{"compound": "Σ19 (331) twin boundary in B20 CoSi", "method": "r2SCAN + Landauer transport", "remark": "this method missed its lab check on pure metals' clean boundaries; sensitive to the cell, as the crystal has few channels; may not be converged", "spin-up channel area-specific resistance [fΩ m²]": 112, "spin-down specific resistance [fΩ m²]": 120}